Q: What does r²SCAN+rVV10 give for Ga$_{2}$GeTe$_{4}$ in I$\bar{4}$2m?
A: The resistivity times mean free path along worst axis is 348 ×10⁻¹⁶ Ω m².

Q: What does r²SCAN+rVV10 give for La$_{6}$PtAs$_{2}$Se$_{3}$ in C2/m?
A: The resistivity times mean free path along worst axis is 67.5 ×10⁻¹⁶ Ω m² and the spin polarisation of current is 11 %.

Task: estimate the DFT (r2SCAN) result for LaYNi2 in Amm2.
Answer: resistivity times mean free path along worst axis 20.7 ×10⁻¹⁶ Ω m²

Q: What does DFT (r2SCAN) give for Sc$_{4}$AsTe$_{2}$S in P2/m?
A: The resistivity times mean free path along worst axis is 48.1 ×10⁻¹⁶ Ω m².

Task: estimate the DFT (r2SCAN) result for Mo3N2 in R-3c.
Answer: resistivity times mean free path along worst axis 11.9 ×10⁻¹⁶ Ω m²

Task: estimate the DFT (r2SCAN) result for La$_{2}$MgIr$_{3}$As$_{4}$ in P$\bar{4}$m2.
Answer: resistivity times mean free path along worst axis 29.6 ×10⁻¹⁶ Ω m²

Q: What does DFT (r2SCAN) give for Zr$_{6}$MnTe$_{2}$ in P$\bar{6}$2m?
A: The resistivity times mean free path along worst axis is 55.9 ×10⁻¹⁶ Ω m² and the spin polarisation of current is 35 %.

Q: What does DFT (r2SCAN) give for La3Ag4Si2 in C2/m?
A: The resistivity times mean free path along worst axis is 54.8 ×10⁻¹⁶ Ω m².

Q: What does DFT (r2SCAN) give for Sr$_{2}$RhAg in P4/mmm?
A: The resistivity times mean free path along worst axis is 30.7 ×10⁻¹⁶ Ω m².

Task: estimate the DFT (r2SCAN) result for CrMn3Pt12 in P4/mmm.
Answer: resistivity times mean free path along worst axis 9.74 ×10⁻¹⁶ Ω m² and spin polarisation of current 10 %

Task: estimate the DFT (r2SCAN) result for YZrCu in C2/m.
Answer: resistivity times mean free path along worst axis 32.1 ×10⁻¹⁶ Ω m²

Task: estimate the DFT (r2SCAN) result for Hf3Zr13 in Amm2.
Answer: resistivity times mean free path along worst axis 18.4 ×10⁻¹⁶ Ω m²

Q: What does r²SCAN+rVV10 give for GeTeSe in Pmm2?
A: The resistivity times mean free path along worst axis is 52.1 ×10⁻¹⁶ Ω m².

Task: estimate the DFT (r2SCAN) result for Au$_{8}$InAl$_{2}$ in C2/m.
Answer: resistivity times mean free path along worst axis 16.6 ×10⁻¹⁶ Ω m²

Q: What does DFT (r2SCAN) give for Mg₃IrBi in Pmma, #51?
A: The resistivity times mean free path along worst axis is 25.0 ×10⁻¹⁶ Ω m².

Task: estimate the DFT (r2SCAN) result for LaMg2Ag in Cmcm.
Answer: resistivity times mean free path along worst axis 23.4 ×10⁻¹⁶ Ω m²

Q: What does DFT (r2SCAN) give for La$_{5}$Ir$_{2}$Ge in I4/mcm?
A: The resistivity times mean free path along worst axis is 38.2 ×10⁻¹⁶ Ω m².

Q: What does DFT (r2SCAN) give for K$_{3}$Y$_{2}$HfS$_{6}$ in C2/m?
A: The resistivity times mean free path along worst axis is 95.2 ×10⁻¹⁶ Ω m².

Q: What does r²SCAN+U give for Ag2FeTeO6 in P21/c?
A: The resistivity times mean free path along worst axis is 390 ×10⁻¹⁶ Ω m² and the spin polarisation of current is -100 %.

Q: What does DFT (r2SCAN) give for Mg$_{6}$PdGa$_{2}$ in P$\bar{6}$2m?
A: The resistivity times mean free path along worst axis is 14.9 ×10⁻¹⁶ Ω m².

Q: What does DFT (r2SCAN) give for YbMgGe in Pnma?
A: The resistivity times mean free path along worst axis is 67.0 ×10⁻¹⁶ Ω m².

Q: What does DFT (r2SCAN) give for Pt$_{2}$AuGe$_{4}$ in C2/m?
A: The resistivity times mean free path along worst axis is 29.4 ×10⁻¹⁶ Ω m².

Q: What does DFT (r2SCAN) give for LaNiAl in Pnma?
A: The resistivity times mean free path along worst axis is 71.2 ×10⁻¹⁶ Ω m².

Task: estimate the DFT (r2SCAN) result for PtInGe in R$\bar{3}$m.
Answer: resistivity times mean free path along worst axis 12.9 ×10⁻¹⁶ Ω m²

Task: estimate the DFT (r2SCAN) result for LaMg$_{9}$Pt$_{2}$ in I4$_{1}$/amd.
Answer: resistivity times mean free path along worst axis 28.4 ×10⁻¹⁶ Ω m²

Task: estimate the DFT (r2SCAN) result for Sc2NiAu in P4/mmm.
Answer: resistivity times mean free path along worst axis 8.02 ×10⁻¹⁶ Ω m²

Task: estimate the DFT (r2SCAN) result for SrPdSn$_{2}$Si in I4mm.
Answer: resistivity times mean free path along worst axis 22.1 ×10⁻¹⁶ Ω m²

Q: What does DFT (r2SCAN) give for TiNbCu$_{2}$Ge$_{4}$ in P4mm?
A: The resistivity times mean free path along worst axis is 89.3 ×10⁻¹⁶ Ω m².

Task: estimate the DFT (r2SCAN) result for LaPdGa$_{5}$ in P4/mmm.
Answer: resistivity times mean free path along worst axis 17.3 ×10⁻¹⁶ Ω m²

Q: What does DFT (r2SCAN) give for Sr$_{2}$IrCuN in P4/mmm?
A: The resistivity times mean free path along worst axis is 28.6 ×10⁻¹⁶ Ω m².

Q: What does DFT (r2SCAN) give for SrMg$_{3}$Pd$_{2}$ in P6/mmm?
A: The resistivity times mean free path along worst axis is 19.3 ×10⁻¹⁶ Ω m².

Q: What does DFT (r2SCAN) give for Zr$_{4}$CrZn$_{3}$ in P4/mmm?
A: The resistivity times mean free path along worst axis is 58.8 ×10⁻¹⁶ Ω m² and the spin polarisation of current is -33 %.